Simulation summary

Calculations on the 14 Ga atoms in amorphous 2:1:2 indium-gallium-zinc oxide (defect-free, quenched sample 6) with r²SCAN with semicore states (remark: such values missed their lab check; a learned potential made the glass) yield a mean size of the quadrupole coupling C_Q of ⁷¹Ga (over all) of 20.2 MHz, a mean size of the quadrupole coupling C_Q of ⁷¹Ga (over the 9 bonded to 4 O) of 18.1 MHz and a mean size of the quadrupole coupling C_Q of ⁷¹Ga (over the 5 bonded to 5 O) of 24.0 MHz.